We ran r2SCAN+rVV10 on the (100) surface of non-polar orthorhombic (Pbcn) Hf0.5Zr0.5O2 (bare, lowest termination found) (remark: not checked against measurements) and found that its surface energy is 2.26 J/m².
We ran r2SCAN+rVV10 on the surface of polar Pca21 HfO2 cut parallel to the (100) plane (polar axis c, with water at a chemical potential of -1.0 eV from a free molecule's energy at 0 K, lowest termination found) (remark: this method missed its lab check) and found that its surface energy is 1.22 J/m².